Simulation summary

With LDA, we obtain for HfTiNbTe6 (Cm) (remark: doubtful: it includes the strain energy of another functional's geometry) a mixing enthalpy with respect to C2/m Hf$_2$NbTe$_6$ and C2/m Ti$_2$NbTe$_6$ of 3.414 meV atom⁻¹.
With rMS-RPBEl, we obtain for Si substituting for Ga in Sr3Ga3Ge2TaO14 (P321) (1 in 6) (remark: doubtful: it includes the strain energy of another functional's geometry) a substitution energy E$_{sub}$ of -0.60 eV.
Calculations on the (10-10) surface of YPtSn (P-62m) (6.4 Å film) with SOGGA yield an electron work function of 3.36 eV.
With HSEsol, we obtain for a substitutional oxygen impurity at the nitrogen site (next to 2 Hf and 4 Ti) in Hf$_3$TiN$_4$ (P4/mmm, tetragonal) (substitution level 1/16) a D(E) averaged from about 0.4 eV below to about 0.4 eV above E$_F$ of 0.286 states/eV per atom.
With LDA, we obtain for neutral tin on the germanium site in Sn$_7$Ge$_2$Si$_7$ (P2, monoclinic) (relative to the pure elements, supercell of 32 atoms) a formation enthalpy of 0.05 eV.
With r2SCAN+rVV10, we obtain for a substitutional bismuth impurity at the selenium site (next to 3 Cd and 1 Zn) in Cd$_3$Zn$_5$S$_5$Se$_3$ (Pm, monoclinic) (substitution level 1/6) (remark: doubtful: the moment doesn't fit the electron count, so bands are partly filled on this k-mesh) a M$_{tot}$ per cell of 0.778 μB and a largest atomic spin magnetic moment of 0.203 μB.
With HSE06, we obtain for neutral germanium on the silicon site (site 4 of 7) in Sn$_2$Ge$_3$Si$_7$ (Pm, monoclinic) (supercell of 24 atoms) a theoretical largest energy gap near the Fermi level of 0.833 eV and a theoretical energy gap between occupied and unoccupied states of 0.833 eV.
With LDA, we obtain for a substitutional silicon impurity at the aluminum site (12-fold site) in CoAl$_4$ (I4/mmm, tetragonal) (substitution level 1/36) (remark: doubtful: it includes the strain energy of another functional's geometry) a substitution energy E$_{sub}$ of 0.38 eV.
Calculations on the Fr$_4$RbBr$_5$(1 0 0) surface (Immm, orthorhombic) (5.1 Å thin film) with PBEsol yield a valence band maximum below the vacuum level of 5.46 eV.
With r2SCAN, we obtain for a substitutional titanium impurity at the hafnium site (site 1 of 2) in Hf$_4$C$_2$SbAs (P$\bar{6}$m2, hexagonal) (substitution level 1/16) a substitution energy E$_{sub}$ of 0.33 eV.
Calculations on a (10$\bar{1}$0)-oriented film of Zr$_8$NO$_2$ (film thickness ~12 Å, plane indexed on the ordered lattice, C replacing the outermost O atoms) with HSEsol yield a theoretical bandgap of 0.00 eV.
Calculations on bcc elemental chromium with v2-sregTM yield a D(E) averaged from about 0.4 eV below to about 0.4 eV above E$_F$ of 0.753 states/eV per atom.
Calculations on MgGaAlSe$_2$S$_2$ (C2, monoclinic) with r2SCAN yield a ΔE$_f$ of -1.14 eV per atom.
With HSE06, we obtain for the Al$_4$P$_2$AsSb(11$\bar{2}$0) surface (P3m1, trigonal) (6.0 Å thin film) a surface energy of 0.71 J/m².
Calculations on Al$_4$NP$_3$ (Cm, monoclinic) with PET-MAD-S 1.6 (machine-learned potential) yield a Hill shear modulus of 60.34 GPa, an E$_{VRH}$ of 150.4 GPa, a Voigt-Reuss-Hill Poisson ratio ν$_{VRH}$ of 0.246 and a Vickers hardness (empirical model) of 9.112 GPa.
Calculations on the PdGa$_3$Sn(0 1 0) surface (P2$_1$/m, monoclinic) (3.9 Å thin film) with HSE06 yield an electron work function of 4.24 eV.
Calculations on neutral titanium on the nickel site (site 1 of 4) in Ti$_3$MoNi$_4$Si$_4$ (Pm, monoclinic) (relative to the pure elements, supercell of 24 atoms) with BLYP (remark: doubtful: it includes the strain energy of another functional's geometry) yield a formation enthalpy of 1.89 eV.
With r2SCAN, we obtain for a substitutional gold impurity at the nickel site (next to 2 Si and 6 V) in V$_2$CoNi$_2$Si$_4$ (P3m1, trigonal) (substitution level 1/8) (remark: doubtful) a D(E) averaged from about 0.4 eV below to about 0.4 eV above E$_F$ of 0.502 states/eV per atom, a spin polarisation in the vicinity of the Fermi level of 2.18 %, a M$_{tot}$ per cell of 0.397 μB and a largest atomic spin magnetic moment of 1.884 μB.
Calculations on the Ba$_3$MoO$_6$(0 1 0) surface (C2/m, monoclinic) (9.1 Å thin film) with PET-OMat-S (machine-learned potential) (remark: doubtful: the cells may differ in a second way, such as a distortion that only some of them made, so their differences needn't come from the stated change) yield a surface energy of 0.78 J/m².
With AM05, we obtain for neutral indium on the hafnium site in HfRu$_2$In (P4/mmm, tetragonal) (relative to the pure elements, supercell of 32 atoms) (remark: doubtful: it includes the strain energy of another functional's geometry) a formation enthalpy of 1.79 eV.
With r2SCAN, we obtain for CaMgF4 (P4/mmm) a hole eff. mass (directional harmonic avg.) of 1.925 m0 and a mixing enthalpy with respect to Fm$\bar{3}$m CaF$_2$ and Fm$\bar{3}$m MgF$_2$ of 53.63 meV atom⁻¹.
With r2SCAN, we obtain for Ti4AuInC2 (P-6m2) a volume of 14.4 A^3/atom.
With PBEsol, we obtain for the YZrCo$_2$(1 1 0) surface (P4/mmm, tetragonal) (9.0 Å thin film) a D(E) averaged from about 0.2 eV below to about 0.2 eV above E$_F$ of 0.870 states/eV per atom.
Calculations on SnHfSe$_3$ (P2$_1$/m, monoclinic) with r2SCAN+rVV10 yield a lattice parameter a of 7.395 Å, a b lattice parameter of 3.831 Å, a lattice constant c of 9.480 Å, a mass density of 6.610 g/cm³, a mean NN distance of 2.676 Å and a conventional-cell β of 92.19 deg.